Calculated properties

rev-vdW-DF2//r2SCAN+rVV10 predicts that acetic acid adsorbed on bare α-quartz SiO2(0001), closed by siloxane bridges (coverage 0.70 per nm², intact) (remark: not checked against measurements) has a ΔE_ads (negative means binding) of -0.30 eV.

HSE06 predicts that F on O's site in amorphous In-Ga-Zn oxide (In:Ga:Zn = 2:1:3) (remark: a learned potential made the glass; not checked against measurements; the sites that gave a value needn't be typical) has a σ(ΔE_rxn) over sites for filling V_O from ½F2 (q = +2 → +1, EF = EC) of 0.45 eV.

B3LYP-D4/C-PCM predicts that the fourth transition state in the aqueous cleavage of the Hf-N bond of Hf(NH2)3-NHHf(NH2)3 (a cluster model of a nitrogen-rich nitride of Hf) by H3PO4 (3 further explicit waters, etchant at 1 mol/L, a path on which the metal first binds the new group; at this point: H transfer) has a hafnium–nitrogen separation along the bond to the leaving group of 2.331 Å and an unsigned wavenumber of the imaginary mode of 755 cm⁻¹.

r2SCAN+rVV10 predicts that antipolar orthorhombic (Pbca) HfO2 with Al on 12.5% of the cation sites, Ge on 6.25% of the cation sites and compensating vacancies on 3.12% of the O sites (stress-free, one quasi-random Hf26Al4Ge2O62 cell) has an effective coordination number of oxygen of 3.1 and a d_mean(O), bond length of 2.063 Å.